Simulation summary

* Sc2 Ti1 Zn3(110) surface (space group P4/mmm), 4.6 Å thick layer: HSE06 DOS within ~0.2 eV of E_F 0.634 states/eV per atom
* Y3NiGa3Si2 (space group P-62m), (10-10) surface, 11.8 Å film: HSEsol DOS within ~0.2 eV of E_F 0.226 states/eV per atom
* B1 Rh6 Ti2 (space group Fm-3m): r2SCAN DOS within ~0.2 eV of E_F 0.562 states/eV per atom
* TaCo2NiSi5 (space group P3m1), (11-20) surface, 7.6 Å film: PBEsol DOS within ~0.2 eV of E_F 0.498 states/eV per atom